Calculated properties

According to DFT (PBEsol), an oxygen dopant on a nitrogen site (O_N) (site 1 of 3) in ZrNb3CN3 (P3m1) (1 in every 12 substituted) has a density of states within about 0.4 eV of the Fermi level of 0.364 states/eV per atom. At the DFT (r2SCAN) level, a neutral vacant zinc site (Va_Zn) (site 4 of 5) in La2Zn7Ga (P-4m2) (30-atom supercell) shows a density of states within about 0.4 eV of the Fermi level of 0.579 states/eV per atom. At the OFR2 level, LaScRu2O6 (R3) shows a density of states within about 0.4 eV of the Fermi level of 0.485 states/eV per atom, a spin polarisation near the Fermi level of -53.05 % and a largest spin moment on one atom of 0.816 μB. At the DFT-LDA level, a neutral silver-on-yttrium antisite (Ag_Y) in YAg5 (F-43m) (24-atom supercell) shows a density of states within about 0.4 eV of the Fermi level of 0.441 states/eV per atom. According to rVV10, TaW3Se6Te2 (P-6m2) has a density of states within about 0.4 eV of the Fermi level of 0.238 states/eV per atom. At the hybrid DFT (HSE06) level, FeNi5Pt8In2 (Fmmm) shows a density of states within about 0.4 eV of the Fermi level of 0.309 states/eV per atom, a spin polarisation near the Fermi level of -28.83 % and a largest spin moment on one atom of 3.744 μB. According to DFT (PBEsol), a platinum dopant on a gold site (Pt_Au) in Sc3NiAu2 (P4/mmm) (1 in every 8 substituted) has a density of states within about 0.4 eV of the Fermi level of 0.760 states/eV per atom. At the hybrid DFT (HSE06) level, a neutral Hf vacancy in HfTa3Si2 (Fmm2) (36-atom cell) shows a density of states within about 0.4 eV of the Fermi level of 0.440 states/eV per atom.